Computed values

We ran r2SCAN meta-GGA on TiMoSi$_2$ [No. 31] and found that its average volume per atom is 14.4 A^3/atom.

When CuSbF$_6$ [No. 148] is calculated with SevenNet-l3i5 (machine-learned potential) (remark: without LO-TO splitting), the ω$_{max}$(Γ) is 485 1/cm.

When Ti3In [P4/mmm] is calculated with r2SCAN meta-GGA, the ΔE$_f$ is -0.14 eV/atom.

We ran r2SCAN meta-GGA on Nb2Se5 [C2/m] (remark: doubtful: it relaxed to a cell whose proportions differ from the given one's by over 8%) and found that its ΔE$_f$ is -0.60 eV/atom.

When ordered Al$_2$S$_2$Te$_{0.5}$Se$_{0.5}$ [No. 8] is calculated with rVV10, the B$_0$ is 30 GPa.

When NaLi$_2$As [No. 160] (on the lattice of NaLi2P) is calculated with LDA+SOC (remark: doubtful: the gap is so narrow that the bands may be crossed or inverted), the calculated minimum direct band gap is 0.121 eV.

When AsAt3 [R-3] (at 1.5 GPa) is calculated with B1WC, the calculated minimum direct band gap is 2.255 eV.

We ran r2SCAN+D3(BJ)-ATM on Na$_2$SiS$_3$ [No. 36] and found that its average electron effective mass is 0.76 m0.

We ran r2SCAN meta-GGA on Rb2Mg2PBi [P4mm] and found that its ΔE$_f$ is -0.66 eV/atom.

We ran PET-OMAD-S (machine-learned potential) on Ba$_2$CdH$_6$ [No. 225] and found that its ΔE$_f$ is -0.35 eV/atom.

When Zr$_3$MnO [No. 221] is calculated with HSE06 hybrid DFT, the minimum optical phonon frequency ω$_{min}$ at the Γ point (imaginary modes negative) is 160.3 1/cm.

We ran GGA-PBEsol on GaAl$_4$N$_2$As$_3$ [No. 160] and found that its minimum optical phonon frequency ω$_{min}$ at the Γ point (imaginary modes negative) is 45.74 1/cm.